First-principles data

Formula & Symmetry & System & Method & Remark & Initial-state ΔE_B(C 1s), defective minus perfect crystal, for a single atom 3.2 Å from the defect centre (lower signed value of 2 site types there) [eV] & Initial-state C 1s core-level binding energy shift relative to the pristine crystal for an atom 3.2 Å from the defect center (higher value of 2 inequivalent site types at that distance) [eV] & Initial-state C 1s core-level binding energy shift relative to the pristine crystal for an atom 3.5 Å from the defect center [eV] \\
\hline
4H-silicon carbide & No. 186 & C interstitial next to interstitial H (C_i–H_i), 4H phase, q = -1, C lattice site with 4 C–Si distances of 1.88–1.90 Å & r2SCAN & such values missed their lab check & -0.41 & -0.25 & -0.73 \\